Calculated properties

Q: What does PBE0-D3(BJ)/SMD//B3LYP-D4 give for the solution-phase reaction H2O2 + Si(SiH3)2(OSiH3)2 → H2O + Si(SiH3)(OSiH3)3 (solvent: water) (undissociated molecules at 1 mol/L in pure water, no explicit solvent) (remark: checked against only a few measurements)?
A: The ΔG_rxn at 25 °C is -521.8 kJ/mol.

Task: estimate the DLPNO-CCSD(T)/CBS//B3LYP-D4 plus ωB97M-V/SMD solvation result for the solution-phase reaction H2O + SiH(OH)(GeH3)2 → Si(OH)2(GeH3)2 + H2 (solvent: water) (undissociated molecules at 1 mol/L in pure water, no explicit solvent) (remark: checked against only a few measurements).
Answer: ΔG_rxn at 25 °C -73.7 kJ/mol

Q: What does ωB97M-V/C-PCM//B3LYP-D4 give for the solution-phase reaction HF + SiH(SiH3)3 → SiHF(SiH3)2 + SiH4 (solvent: water) (undissociated molecules at 1 mol/L in pure water, no explicit solvent) (remark: checked against only a few measurements)?
A: The ΔG_rxn at 25 °C is -93.7 kJ/mol.

Q: What does PBE0-D3(BJ)/SMD//B3LYP-D4 give for the reaction H2O2 + Y(OH)2(OSi(OH)3)(H2O) → Y(OH)2(OOH)(H2O) + Si(OH)4 in water (undissociated molecules at 1 mol/L in pure water, no explicit solvent) (remark: checked against only a few measurements)?
A: The ΔG_rxn at 25 °C is 13.3 kJ/mol.

Q: What does ωB97M-V/SMD//B3LYP-D4 give for the solution-phase reaction HF + TiF3(NH2) → NH3 + TiF4 (solvent: water) (undissociated molecules at 1 mol/L in pure water, no explicit solvent) (remark: checked against only a few measurements; the continuum hydrates HF too weakly)?
A: The ΔG_rxn at 25 °C is -78.9 kJ/mol and the change in electronic energy on reaction is -84.2 kJ/mol.

Q: What does ωB97M-V/SMD//B3LYP-D4 give for the reaction of Zr(OH)3(NHZr(OH)3) with HCl in water to yield Zr(OH)3(NH2) and ZrCl(OH)3 (undissociated molecules at 1 mol/L in pure water, no explicit solvent) (remark: checked against only a few measurements)?
A: The ΔG_rxn at 25 °C is -116.0 kJ/mol and the change in electronic energy on reaction is -109.5 kJ/mol.

Task: estimate the PBE0-D3(BJ)/SMD//B3LYP-D4 result for the solution-phase reaction SiH(OH)(NH2)(SiH3) + H2O2 → Si(OH)2(NH2)(SiH3) + H2O (solvent: water) (undissociated molecules at 1 mol/L in pure water, no explicit solvent) (remark: checked against only a few measurements).
Answer: ΔG_rxn at 25 °C -437.2 kJ/mol

Task: estimate the ωB97M-V/C-PCM//B3LYP-D4 result for the reaction of Sn(OH)3(OSi(OH)3) with H3PO4 in water to give Sn(OH)3(OP(O)(OH)2) and Si(OH)4 (undissociated molecules at 1 mol/L in pure water, no explicit solvent) (remark: checked against only a few measurements).
Answer: ΔG_rxn at 25 °C -3.7 kJ/mol

Q: What does r²SCAN-D4/SMD//B3LYP-D4 give for the aqueous reaction H2O2 + H16Si10 (SMILES [SiH2]1[SiH]2[SiH2][SiH]3[SiH2][SiH]1[SiH2][SiH]([SiH2]2)[SiH2]3) → H2O + H16OSi10 (SMILES O[SiH]1[SiH]2[SiH2][SiH]3[SiH2][SiH]([SiH2]2)[SiH2][SiH]1[SiH2]3) (undissociated molecules at 1 mol/L in pure water, no explicit solvent) (remark: checked against only a few measurements)?
A: The ΔG_rxn at 25 °C is -397.4 kJ/mol.

Q: What does DLPNO-CCSD(T)/CBS//B3LYP-D4 plus ωB97M-V/SMD solvation give for the aqueous reaction HCl + Zn(OH)(OIn(OH)2(H2O))(H2O)2 → In(OH)3(H2O) + ZnCl(OH)(H2O)2 (undissociated molecules at 1 mol/L in pure water, no explicit solvent) (remark: checked against only a few measurements)?
A: The ΔG_rxn at 25 °C is -48.4 kJ/mol.

Task: estimate the LC-ωPBE-D3(BJ)/SMD//B3LYP-D4 result for the reaction H3PO4 + Si(OH)3(OP(O)(OH)2) → P(O)(OH)2(OP(O)(OH)2) + Si(OH)4 in water (undissociated molecules at 1 mol/L in pure water, no explicit solvent) (remark: checked against only a few measurements).
Answer: ΔG_rxn at 25 °C 20.3 kJ/mol

Q: What does PBE0-D3(BJ)/SMD//B3LYP-D4 give for the solution-phase reaction Br2 + Ga(OH)2(AsH2)(H2O) → AsH2Br + GaBr(OH)2(H2O) (solvent: water) (undissociated molecules at 1 mol/L in pure water, no explicit solvent) (remark: checked against only a few measurements)?
A: The ΔG_rxn at 25 °C is -214.9 kJ/mol.

Task: estimate the ωB97M-V/C-PCM//B3LYP-D4 result for the solution-phase reaction H2O2 + GeH2F(GeH3) → H2O + GeH2F(OGeH3) (solvent: water) (undissociated molecules at 1 mol/L in pure water, no explicit solvent) (remark: checked against only a few measurements).
Answer: ΔG_rxn at 25 °C -363.5 kJ/mol

Q: What does r²SCAN-D4/SMD//B3LYP-D4 give for the reaction HF + Y(OH)2(OY(OH)2(H2O))(H2O) → YF(OH)2(H2O) + Y(OH)3(H2O) in water (undissociated molecules at 1 mol/L in pure water, no explicit solvent) (remark: checked against only a few measurements; the continuum hydrates HF too weakly)?
A: The ΔG_rxn at 25 °C is -26.9 kJ/mol.

Q: What does DLPNO-CCSD(T)/CBS//B3LYP-D4 plus ωB97M-V/SMD solvation give for the solution-phase reaction CH3C(O)OOH + Ge(OH)3(GeH3) → CH3COOH + Ge(OH)3(OGeH3) (solvent: water) (undissociated molecules at 1 mol/L in pure water, no explicit solvent) (remark: checked against only a few measurements)?
A: The ΔG_rxn at 25 °C is -373.3 kJ/mol.

Task: estimate the DLPNO-CCSD(T)/CBS//B3LYP-D4 plus ωB97M-V/SMD solvation result for the solution-phase reaction HF + SiF3(CH2SiH3) → SiH3(CH3) + SiF4 (solvent: water) (undissociated molecules at 1 mol/L in pure water, no explicit solvent) (remark: checked against only a few measurements; the continuum hydrates HF too weakly).
Answer: ΔG_rxn at 25 °C -98.6 kJ/mol